[r2SCAN] Fe2O11Te2W4 (space group Cmmm): largest atomic magnetic moment = 2.99 Bohr magnetons, magnetic polarization J = 0.00 T, unsigned degree of spin polarisation at E_F = 0.00 %, ferromagnetic stabilization energy relative to the lowest competing magnetic order = -64 meV per magnetic atom